compound & system & theory & remark & yttrium 3d5/2 core-electron binding energy shift (ΔCEBE) from the same level in the substrate [eV] \\
\hline
fluorinated (111)-oriented bixbyite Y$_{2}$O$_{3}$ surface with 3.1 μ-F per nm² & surface Y atom (bonded to 4 O and 2 F, and to Cl of the adsorbate; 0.9 Å below the adsorbate-free surface's top heavy atom) beside reacted SiMe3Cl (split into C3H9Si (on O) and Cl (on Y)), θ = 0.52 nm⁻² & HSE06 ΔSCF on r2SCAN+rVV10 geometries & its lab check passed, but had no case like this; other products may be lower; less sure for a transition metal in a compound & 0.73 \\